Computed values

[LC-ωPBE-D3(BJ)/SMD//B3LYP-D4] the aqueous cleavage of the Ge-H bond of GeH(GeH3)2-H (a cluster model of germanium) by OH⁻, 2 further explicit waters, etchant at 1 mol/L, an alternative to the lowest path found, direct path with no adduct (remark: this method missed its lab check; ωB97M-V's barriers for Ge and SiGe are far above those from measured etch rates): maximum Gibbs energy rise from the reactants or any minimum to a later transition state at 25 °C = 127.4 kJ mol⁻¹
[ωB97M-V/SMD//B3LYP-D4] aqueous Ga-P scission with OH⁻ as the etching species (Ga(OH)2(H2O)-PH2 cluster for GaP), hydrolysis reaction, 6 additional explicit waters, etchant concentration 1 mol/L (remark: this method missed its lab check; the metal has fewer neighbors than in many solids, so may react far more easily than its film; the metal may hold too few waters; ωB97M-V's barriers on metals are below measured ones): maximum Gibbs energy rise from the reactants or any minimum to a later transition state at 25 °C = 83.7 kJ mol⁻¹, per-bond log10 TST rate (rate in s⁻¹) for 1 M etchant at T = 25 °C = -1.9